First-principles data

optB86b-vdW run on Zr2S3Te in #156, iodine atom occupying a sulfur lattice site (IS) (site 1 of 3), at a (0001) biaxial strain of +3% (ordered structure's axes), site fraction 1/12 (remark: doubtful: the average over energy may be far from the value at the Fermi level itself, and can even change the other way) finished: density of states within about 0.4 eV of the Fermi energy = 0.469 states/eV per atom
optB88-vdW run on TaWO4 in #113, neutral vacancy on the oxygen sublattice (VO) (next to 2 Ta and 1 W), cell size N_atoms = 24 finished: density of states within about 0.4 eV of the Fermi energy = 0.382 states/eV per atom
PBE run on SnGe in F-43m finished: density of states within about 0.4 eV of the Fermi energy = 0.077 states/eV per atom, G_Hill = 29.05 GPa, Hill-averaged Young's modulus = 71.85 GPa, mixing energy relative to Ge and Sn in the Fd-3m structure = 28.43 meV atom⁻¹, Poisson's ratio (Hill) = 0.236, longitudinal wave velocity of the polycrystalline aggregate = 3.989 km/s
PBE run on Ti2HfN3 in #10, oxygen atom occupying a nitrogen lattice site (ON) (site 4 of 4), sublattice concentration 1/12 finished: density of states within about 0.4 eV of the Fermi energy = 0.421 states/eV per atom